Computed values

A neutral phosphorus-site vacancy (VP) (site 3 of 3) in orthorhombic Al3InP3As (Pmm2, #25) (periodic cell with 64 atoms) was studied in r²SCAN, where its mean outward shift of the defect site's first shell of neighbours equals -0.150 Å and its largest shift of a host atom equals 0.190 Å.
Within optB86b-vdW, a substitutional tin impurity at the indium site (SnIn) in triclinic indium gallium aluminum arsenide InGa3Al2As6 (P1, #1) (substitution level 1/4) is found to have a theoretical widest gap near the Fermi level of 0.366 eV and a theoretical gap between filled and empty levels of 0.000 eV.